[rev-vdW-DF2+U] Cr2InGaO6 [Pm]: calculated band gap = 0.73 eV
[LDA] YSc2Al2N5 [Cm]: hole mass (harmonic mean over directions) = 0.434 m_e
[HSE06] AgHg2GaS4 [I-42m], biaxial ε_∥ = -1%, (001) plane: calculated smallest direct gap = 1.199 eV, energy relative to the unstrained cell = 0.828 meV/atom, mean in-plane stress, positive in tension = -0.559 GPa
[r²SCAN+rVV10] ScGeSe3 [Cmc2_1]: density of states within about 0.2 eV of the Fermi level = 0.232 states/eV per atom